Simulation summary

At the ωB97M-V//ωB97X-D3(BJ) level, gaseous ReF⁺ (cation of: rhenium monofluoride) shows a ground-state spin multiplicity of 6. At the ωB97M-V//ωB97X-D3(BJ) level, gaseous WOCl (name: chlorooxotungsten) shows a ground-state spin multiplicity of 4. At the ωB97M-V//ωB97X-D3(BJ) level, gaseous Mo(CO)2(NH3)⁻ (anion of: amminedicarbonylmolybdenum) shows a ground-state spin multiplicity of 2. According to ωB97M-V//ωB97X-D3(BJ), gaseous W(PH3)⁻ (rearranged, anion of: (phosphine)tungsten) has a ground-state spin multiplicity of 4. At the ωB97M-V//ωB97X-D3(BJ) level, gaseous PtO(OH) (name: hydroxooxoplatinum) shows a ground-state spin multiplicity of 2. At the ωB97M-V//ωB97X-D3(BJ) level, gaseous IrCl(CO)⁻ (anion of: carbonylchloroiridium) shows a ground-state spin multiplicity of 2. At the ωB97M-V//PBE0-D3(BJ) level, gaseous [RhCl(PF3)2]2 shows a ground-state spin multiplicity of 1. At the ωB97M-V//ωB97X-D3(BJ) level, gaseous MnI(CO)3 (name: tricarbonyliodomanganese) (remark: a ground state's spin is unsure) shows a ground-state spin multiplicity of 1.